Simulation summary

compound & symmetry & theory & total magnetic moment per atom [Bohr magnetons per atom] \\
\hline
LiLa$_{3}$Ga$_{10}$ intermetallic & Pmmm, no. 47 & r²SCAN+rVV10 & 0.00 \\
MgSnAsP & Cc & r2SCAN & 0.00 \\
BiTiO$_{3}$Br & C2/m, no. 12 & r²SCAN+rVV10 & 0.00 \\
titanium monosulfide & P6$_{3}$/mmc, no. 194 & PBEsol & 0.00 \\
calcium tungsten oxide Ca$_{2}$W$_{3}$O$_{8}$ & Cm, no. 8 & r²SCAN+U & 0.00 \\
MAX-phase Ti$_{2}$GaN & - & r²SCAN+rVV10 & 0.00 \\
calcium copper zinc phosphide Ca$_{2}$CuZn$_{2}$P$_{3}$ & P6$_{3}$/mmc, no. 194 & r²SCANh & 0.00 \\
Ba3In2O6 & I4/mmm & r2SCAN & 0.00 \\
gadolinium iron antimonide Gd$_{6}$FeSb$_{2}$ & P-62m, no. 189 & r2SCAN & 5.13 \\
Ca16HfGe15N32 & I-4 & r²SCANh & 0.00 \\
V5Mn4Os & P4/mmm & PBEsol & 0.00 \\
ScRu$_{2}$Sn intermetallic & Fm-3m, no. 225 & r²SCAN+rVV10 & 0.00 \\